DFT results

intermetallic ScHfZnIn (space group #99) / DFT (PBEsol) / formation energy per atom -0.31 eV atom⁻¹
intermetallic TaMoPt2 (space group #47) / hybrid DFT (HSE06) (remark: doubtful: it includes the strain energy of another functional's geometry) / formation energy per atom -0.57 eV atom⁻¹
intermetallic MgZn3Zr4Rh4 (space group #107) / MACE-MPA-0 (machine-learned potential) / formation energy per atom -0.53 eV atom⁻¹
intermetallic Ta5Pd2 (space group #139) / DFT (PBEsol) / formation energy per atom -0.23 eV atom⁻¹
LuNbO4 (space group P21/c) / DFT (PBEsol) / formation energy per atom -3.12 eV atom⁻¹
intermetallic MoIr5 (space group #65) / r²SCAN+SOC (remark: doubtful: it includes the strain energy of another functional's geometry) / formation energy per atom -0.21 eV atom⁻¹
Pb3Se4 (space group C2/m) / DFT (r2SCAN) / formation energy per atom -0.42 eV atom⁻¹
intermetallic Ca2Rh3Ni (space group #166) / vdW-DF-cx (remark: doubtful: it includes the strain energy of another functional's geometry) / formation energy per atom -0.37 eV atom⁻¹